DFT results

crystal & system & method & remark & result \\
\hline
a 4-atom Mg cluster on TiN(111), with a full layer of F in the places of the next N & lowest heaped or upright form & r2SCAN+rVV10 & an idealized termination & min. d(Mg–Mg), intracluster 2.86 angstrom; d_min to surface F 2.09 angstrom; cluster net charge from Bader analysis 2.19 e; net spin magnetisation of the cluster by Hirshfeld partitioning 0.0 Bohr magnetons; E_adh (vs. isolated cluster at its as-adsorbed geometry, positive if bound) 2.04 eV \\
Mg_5/m-HfO2(-111) (clean surface) & minimum-energy piled-up or vertical arrangement & r2SCAN+rVV10 & - & min. d(Mg–Mg), intracluster 2.87 angstrom; d_min to surface O 1.93 angstrom; net spin magnetisation of the cluster by Hirshfeld partitioning 0.1 Bohr magnetons; E_adh (vs. isolated cluster at its as-adsorbed geometry, positive if bound) 5.24 eV \\